{"formula": "bare Mo(110) surface relative to amorphous SiO₂ with 4.1 OH nm⁻²", "case": "initial uptake of MoOCl4 after the inhibitor ethanol (100 Pa; a full layer wherever it stays), at 10 Pa precursor", "xc": "transition-state theory on r2SCAN+rVV10 (no better than guessing on published processes)", "remark": "this method missed its lab check on sticking probabilities; first steps on ideal surfaces, not a film's selectivity; one patch of a glass that a learned potential made; the slab has a lower form; this approach missed its lab check on selectivity; uptake on Mo(110) is rough", "log10 of the uptake selectivity for Mo(110) over SiO₂ (ratio of rates) at 250 °C": 1.2}